Calculated properties

Crystal & Symmetry & System & Functional & Remark & Result \\
\hline
Fe3Co2Ni & P4/mmm & Cu substituting for Ni, 1 in 4 & DFT-PBE & - & density of states within about 0.4 eV of the Fermi energy 0.938 states/eV per atom; spin polarisation near the Fermi level -67.89 %; total spin magnetic moment of the cell 49.57 μ_B; maximum local spin moment 2.793 μ_B \\
monoclinic NbO$_{8}$Ti$_{2}$W & Pm & - & DFT (r2SCAN) & - & density of states within about 0.4 eV of the Fermi energy 0.403 states/eV per atom \\
cubic VGe$_3$ & Pm$\bar{3}$n & Si replacing Ge (Si$_{Ge}$), doped with 16.7% silicon & DFT-PBEsol & - & density of states within about 0.4 eV of the Fermi energy 0.642 states/eV per atom; spin polarisation near the Fermi level -24.33 %; total spin magnetic moment of the cell 2.972 μ_B; maximum local spin moment 1.254 μ_B \\
hexagonal Cs$_2$GeCS & P$\bar{6}$m2 & - & PBE+D3 & - & density of states within about 0.4 eV of the Fermi energy 0.502 states/eV per atom \\
Si4GeC3 & P-43m & - & DFT-PBE & doubtful & density of states within about 0.4 eV of the Fermi energy 0.096 states/eV per atom \\
ZrN & P63/mmc & - & DFT (r2SCAN) & - & density of states within about 0.4 eV of the Fermi energy 0.256 states/eV per atom \\
AgAl3 & Cmmm & neutral Al-on-Ag antisite, 32-atom cell & revPBE+D3(BJ) & - & density of states within about 0.4 eV of the Fermi energy 0.360 states/eV per atom \\
NbSSe & - & Te replacing Se (Te$_{Se}$) in a sheet, on 1 of 12 sublattice sites & GFN1-xTB (tight binding) & doubtful: the average over energy may be far from the value at the Fermi level itself, and can even change the other way & density of states within about 0.4 eV of the Fermi energy 0.977 states/eV per atom \\
Ta2NbN3 & P-6 & - & DFT-PBEsol & - & density of states within about 0.4 eV of the Fermi energy 0.126 states/eV per atom \\
A15 Cr$_3$Si & - & Nb replacing Cr (Nb$_{Cr}$), doped with 8.33% niobium & DFT-PBE & - & density of states within about 0.4 eV of the Fermi energy 0.658 states/eV per atom \\
A15 Nb$_3$Ir & - & Zr replacing Nb (Zr$_{Nb}$), on 1 of 24 sublattice sites & DFT (LDA) & - & density of states within about 0.4 eV of the Fermi energy 0.759 states/eV per atom \\
tetragonal Ba$_5$Ge$_3$ & P4/ncc & neutral Ge vacancy (V$_{Ge}$) (next to 1 Ge), supercell size: 32 atoms & SCAN & - & density of states within about 0.4 eV of the Fermi energy 0.519 states/eV per atom \\